{"formula": "B3-type AlN with cation-site occupancies of 12.5% Zn and 12.5% Ti", "case": "zero stress, one Al36Zn6Ti6N48 special quasirandom structure (SQS)", "xc": "r2SCAN+rVV10", "remark": "not checked against measurements", "E − Ewz [meV per formula unit]": 12.4}
{"formula": "zinc blende GaN with Zn on 33.3% of the cation sites and Nb on 16.7% of the cation sites", "case": "stress-free, one quasi-random Ga24Zn16Nb8N48 cell", "xc": "GGA-PBEsol", "remark": "not checked against measurements", "E − Ewz [meV per formula unit]": 26.9}
{"formula": "rock-salt GaN doped with 25 at.% Sc (cation basis)", "case": "zero stress, one Ga36Sc12N48 special quasirandom structure (SQS)", "xc": "GGA-PBEsol", "remark": "the same calculation in r2SCAN+rVV10 missed its lab check", "E − Ewz [meV per formula unit]": 446.8}
{"formula": "Al0.75Sc0.25N in the zinc blende structure with compensating vacancy concentrations of 4.17% on the cation sublattice and 4.17% on the nitrogen sublattice", "case": "zero stress, one Al34Sc12N46 special quasirandom structure (SQS)", "xc": "HSE06 on r2SCAN+rVV10 geometries", "remark": "not checked against measurements", "E − Ewz [meV per formula unit]": 123.0}
{"formula": "AlN, layered hexagonal, buckling suppressed by constraint, Cr dopant on 16.7% of cation sites", "case": "zero stress, one Al40Cr8N48 special quasirandom structure (SQS)", "xc": "GGA-PBEsol", "remark": "not checked against measurements; an electronic state is unsure", "E − Ewz [meV per formula unit]": 75.6}
{"formula": "rs-Al0.75Sc0.25N with 12.5% Ge and 4.17% charge-compensating vacancies on the cation sites", "case": "zero stress, one Al28Sc12Ge6N48 special quasirandom structure (SQS)", "xc": "HSE06 on r2SCAN+rVV10 geometries", "remark": "the same calculation in r2SCAN+rVV10 missed its lab check", "E − Ewz [meV per formula unit]": 198.7}
{"formula": "layered hexagonal Al0.75Sc0.25N (layers constrained to be planar) doped with 12.5% Be on the cation sublattice and charge-compensated by 4.17% vacancies on the N sublattice", "case": "zero stress, one Al30Sc12Be6N46 special quasirandom structure (SQS)", "xc": "LDA", "remark": "not checked against measurements", "E − Ewz [meV per formula unit]": 59.9}
{"formula": "cubic zinc-blende GaN with 8.33% of the cations substituted by Er", "case": "zero stress, one Ga44Er4N48 special quasirandom structure (SQS)", "xc": "HSE06 on r2SCAN+rVV10 geometries", "remark": "not checked against measurements", "E − Ewz [meV per formula unit]": 30.4}
{"formula": "cubic rocksalt (B1) GaN with magnesium and niobium substituting 8.33% and 4.17% of the cations, respectively", "case": "zero stress, one Ga42Mg4Nb2N48 special quasirandom structure (SQS)", "xc": "HSE06 on r2SCAN+rVV10 geometries", "remark": "the same calculation in r2SCAN+rVV10 missed its lab check", "E − Ewz [meV per formula unit]": 779.1}
{"formula": "AlN, layered hexagonal, buckling suppressed by constraint, B dopant on 16.7% of cation sites", "case": "zero stress, one Al40B8N48 special quasirandom structure (SQS)", "xc": "LDA", "remark": "not checked against measurements", "E − Ewz [meV per formula unit]": 290.1}
{"formula": "rock-salt GaN doped with 8.33 at.% Dy (cation basis)", "case": "zero stress, one Ga44Dy4N48 special quasirandom structure (SQS)", "xc": "GGA-PBEsol", "remark": "the same calculation in r2SCAN+rVV10 missed its lab check", "E − Ewz [meV per formula unit]": 717.4}
{"formula": "ZB GaN:Mg,O (4.17% of cations replaced by Mg, 4.17% of anions by O)", "case": "zero stress, one Ga46Mg2N46O2 special quasirandom structure (SQS)", "xc": "HSE06 on r2SCAN+rVV10 geometries", "remark": "not checked against measurements", "E − Ewz [meV per formula unit]": 21.7}
{"formula": "cubic rocksalt (B1) AlN with calcium and tantalum substituting 8.33% and 4.17% of the cations, respectively", "case": "zero stress, one Al42Ca4Ta2N48 special quasirandom structure (SQS)", "xc": "HSE06 on r2SCAN+rVV10 geometries", "remark": "the same calculation in r2SCAN+rVV10 missed its lab check", "E − Ewz [meV per formula unit]": 314.4}
{"formula": "Ti/C co-substituted B1-Al0.67Sc0.33N (Ti on 2.08% of cation sites, C on 2.08% of anion sites)", "case": "zero stress, one Al31Sc16TiCN47 special quasirandom structure (SQS)", "xc": "LDA", "remark": "the same calculation in r2SCAN+rVV10 missed its lab check", "E − Ewz [meV per formula unit]": -4.7}
{"formula": "layered h-AlN (constrained flat) with 16.7% Y on the cation sublattice and the dopants successively filling adjacent c-planes", "case": "no external stress, supercell composition Al40Y8N48", "xc": "r2SCAN+rVV10", "remark": "not checked against measurements", "E − Ewz [meV per formula unit]": 238.6}
{"formula": "layered hexagonal (held flat) AlN with Sc on 8.33% of the cation sites", "case": "stress-free, one quasi-random Al44Sc4N48 cell", "xc": "HSE06 on r2SCAN+rVV10 geometries", "remark": "not checked against measurements", "E − Ewz [meV per formula unit]": 172.2}
{"formula": "rock salt GaN with Sc on 41.7% of the cation sites", "case": "stress-free, one quasi-random Ga28Sc20N48 cell", "xc": "r2SCAN+rVV10", "remark": "this method missed its lab check", "E − Ewz [meV per formula unit]": 207.5}
{"formula": "rock salt AlN with Lu on 50% of the cation sites", "case": "stress-free, one quasi-random Al24Lu24N48 cell", "xc": "GGA-PBEsol", "remark": "the same calculation in r2SCAN+rVV10 missed its lab check", "E − Ewz [meV per formula unit]": 97.2}
{"formula": "cubic zinc-blende GaN with 37.5% of the cations substituted by Sc", "case": "zero stress, one Ga30Sc18N48 special quasirandom structure (SQS)", "xc": "GGA-PBEsol", "remark": "not checked against measurements", "E − Ewz [meV per formula unit]": 61.1}
{"formula": "cubic zinc-blende Al0.83Sc0.17N with 16.7% of the cations substituted by Lu", "case": "zero stress, one Al32Sc8Lu8N48 special quasirandom structure (SQS)", "xc": "HSE06 on r2SCAN+rVV10 geometries", "remark": "not checked against measurements", "E − Ewz [meV per formula unit]": 111.4}
{"formula": "zinc blende GaN with Ca on 25% of the cation sites and Ta on 12.5% of the cation sites", "case": "stress-free, one quasi-random Ga30Ca12Ta6N48 cell", "xc": "r2SCAN+rVV10", "remark": "not checked against measurements", "E − Ewz [meV per formula unit]": 40.8}
{"formula": "ZB Al0.67Sc0.33N:Ca,O (8.33% of cations replaced by Ca, 8.33% of anions by O)", "case": "zero stress, one Al28Sc16Ca4N44O4 special quasirandom structure (SQS)", "xc": "r2SCAN+rVV10", "remark": "not checked against measurements", "E − Ewz [meV per formula unit]": 140.2}
{"formula": "B3-type GaN with cation-site occupancies of 16.7% Ca and 16.7% Ge", "case": "zero stress, one Ga32Ca8Ge8N48 special quasirandom structure (SQS)", "xc": "GGA-PBEsol", "remark": "not checked against measurements", "E − Ewz [meV per formula unit]": 27.2}
{"formula": "Ca-Hf co-doped h-BN-like AlN (25% Ca, 25% Hf of cation sites), constrained to be planar", "case": "zero stress, one Al24Ca12Hf12N48 special quasirandom structure (SQS)", "xc": "r²SCAN", "remark": "not checked against measurements", "E − Ewz [meV per formula unit]": 112.6}
{"formula": "rs-GaN with 6.25% Si and 2.08% charge-compensating vacancies on the cation sites", "case": "zero stress, one Ga44Si3N48 special quasirandom structure (SQS)", "xc": "HSE06 on r2SCAN+rVV10 geometries", "remark": "the same calculation in r2SCAN+rVV10 missed its lab check", "E − Ewz [meV per formula unit]": 891.3}
{"formula": "(Ca, O)-codoped AlN in the layered hexagonal structure (buckling fixed at zero, 8.33% cation and 8.33% anion substitution, respectively)", "case": "zero stress, one Al44Ca4N44O4 special quasirandom structure (SQS)", "xc": "r2SCAN+rVV10", "remark": "not checked against measurements", "E − Ewz [meV per formula unit]": 206.6}
{"formula": "(Be, O)-codoped Al0.67Sc0.33N in the layered hexagonal structure (buckling fixed at zero, 4.17% cation and 4.17% anion substitution, respectively)", "case": "zero stress, one Al30Sc16Be2N46O2 special quasirandom structure (SQS)", "xc": "r²SCAN", "remark": "not checked against measurements", "E − Ewz [meV per formula unit]": 99.6}
{"formula": "Al0.75Sc0.25N, layered hexagonal, buckling suppressed by constraint, Gd dopant on 8.33% of cation sites", "case": "zero stress, one Al32Sc12Gd4N48 special quasirandom structure (SQS)", "xc": "r²SCAN", "remark": "not checked against measurements", "E − Ewz [meV per formula unit]": 149.8}
{"formula": "layered hexagonal (held flat) Al0.75Sc0.25N with B on 12.5% of the cation sites", "case": "stress-free, one quasi-random Al30Sc12B6N48 cell", "xc": "GGA-PBEsol", "remark": "not checked against measurements", "E − Ewz [meV per formula unit]": 162.6}
{"formula": "Ga0.75Sc0.25N, layered hexagonal, buckling suppressed by constraint, Al dopant on 50% of cation sites", "case": "zero stress, one Al24Sc12Ga12N48 special quasirandom structure (SQS)", "xc": "GGA-PBEsol", "remark": "not checked against measurements", "E − Ewz [meV per formula unit]": 140.2}
{"formula": "rock salt GaN with Mg on 4.17% of the cation sites and Nb on 2.08% of the cation sites", "case": "stress-free, one quasi-random Ga45Mg2NbN48 cell", "xc": "GGA-PBEsol", "remark": "the same calculation in r2SCAN+rVV10 missed its lab check", "E − Ewz [meV per formula unit]": 761.7}
{"formula": "Ca-Si co-doped h-BN-like GaN (25% Ca, 25% Si of cation sites), constrained to be planar", "case": "zero stress, one Ga24Ca12Si12N48 special quasirandom structure (SQS)", "xc": "LDA", "remark": "not checked against measurements", "E − Ewz [meV per formula unit]": 334.0}